barium copper gold oxide (Ba$_2$CuAuO$_4$) in P4/mmm, tetragonal, under biaxial strain of -2% in the (100) plane by DFT (PBEsol) => net magnetic moment 0.05 μB/atom
Cs2CoCl4F2 in I4/mmm by hybrid DFT (HSE06) (remark: doubtful: the cell isn't fully relaxed) => net magnetic moment 0.11 μB/atom
hafnium vanadium selenide (HfV$_4$Se$_{10}$) in P$\bar{3}$m1, trigonal by PBEsol+SOC => net magnetic moment 0.27 μB/atom
Ba$_2$VSbO$_6$ in Fm$\bar{3}$m, cubic by SCAN => net magnetic moment 0.20 μB/atom
vanadium zinc selenide (VZnSe$_2$) in P$\bar{4}$m2, tetragonal by rVV10 => net magnetic moment 0.00 μB/atom
W3Fe5 in P4/mmm by AM05+SOC => net magnetic moment 1.18 μB/atom
intermetallic MnCo$_5$Pt$_2$ in I4/mmm, tetragonal by optB86b-vdW => net magnetic moment 1.47 μB/atom
chromium gold telluride (CrAuTe$_4$) in P2/m, monoclinic by DFT (LDA) (remark: not the ground state) => net magnetic moment 0.48 μB/atom
Gd$_6$TeO$_{12}$ in R$\bar{3}$, rhombohedral by PBEsol+U => net magnetic moment 2.21 μB/atom
LiMn3S4F2 in P-3m1, -1% uniaxial strain along [11-20] by DFT (r2SCAN) => net magnetic moment 1.20 μB/atom
nickel rhodium fluoride (NiRhF$_6$) in R$\bar{3}$, rhombohedral, under biaxial strain of -1.2% in the (0001) plane by sX-LDA => net magnetic moment 0.38 μB/atom
Nb2Co3Ni3 in C222 by r2SCAN+rVV10 => net magnetic moment 0.35 μB/atom